First-principles data

We ran rev-vdW-DF2//r2SCAN+rVV10 on the reaction Cr(CO)6 → Cr(CO)5* + CO (neutral ligand's displacement) on hydroxylated α-cristobalite SiO2(101) with 4.9 single silanols per nm² (surface cell area 1.63 nm²) (remark: not checked against measurements) and found that its adsorption energy before reaction (negative if bound) is -0.41 eV, its reaction energy from separated reactants to separated products is 0.79 eV, its reaction energy from separated reactants to separated products, best site found is 0.75 eV, its E_rxn with the gaseous product still adsorbed, relative to the separated reactants is 0.65 eV and its desorption energy E_des (gaseous product) is 0.14 eV.